DFT results

Task: estimate the r²SCAN+rVV10 result for Bi2ScGaO6 (R3, rhombohedral).
Answer: D_calc 8.19 g/cm3, formation energy with respect to competing phases 24 meV atom⁻¹ and crystal binding energy relative to isolated atoms 5.08 eV per atom

Task: estimate the r²SCAN+rVV10 result for monoclinic MoO2.
Answer: D_calc 6.51 g/cm3, formation energy with respect to competing phases -64 meV atom⁻¹, crystal binding energy relative to isolated atoms 6.06 eV per atom and D(EF) 0.16 per eV per atom
Measurements on MoO2 (P21/c) find a density of 6.34 g/cm³ (monoclinic) and a cohesive energy of 6.03 eV per atom (atomization enthalpy at 298 K, from measured heats, thermochemical cycle).

Task: estimate the DFT (r2SCAN) result for NaLiMn3S4 (P-42m).
Answer: D_calc 2.72 g/cm3, formation energy with respect to competing phases 20 meV atom⁻¹ and crystal binding energy relative to isolated atoms 3.90 eV per atom

Task: estimate the DFT (PBE) result for CsBa2IO6 (P4/nmm).
Answer: D_calc 5.82 g/cm3, formation energy with respect to competing phases -33 meV atom⁻¹ and crystal binding energy relative to isolated atoms 4.16 eV per atom

Q: What does DFT (r2SCAN) give for LaPtSb (F-43m, cubic)?
A: The D_calc is 9.47 g/cm3, the formation energy with respect to competing phases is 43 meV atom⁻¹ and the crystal binding energy relative to isolated atoms is 5.35 eV per atom.

Q: What does DFT (PBE) give for RbGd2AuO5 (P4/mbm)?
A: The D_calc is 8.33 g/cm3, the formation energy with respect to competing phases is 85 meV atom⁻¹ and the crystal binding energy relative to isolated atoms is 5.18 eV per atom.

Q: What does r²SCAN+rVV10 give for antifluorite Rb2S (Fm-3m)?
A: The D_calc is 2.95 g/cm3, the formation energy with respect to competing phases is -423 meV atom⁻¹ and the crystal binding energy relative to isolated atoms is 2.81 eV per atom.
When Rb2S (Fm-3m) is measured, the density is 2.913 g/cm³ and the cohesive energy is 2.75 eV per atom (heats of formation).

Task: estimate the DFT (r2SCAN) result for Ba3CoH5 (I4/mcm, tetragonal).
Answer: D_calc 4.98 g/cm3 and crystal binding energy relative to isolated atoms 2.81 eV per atom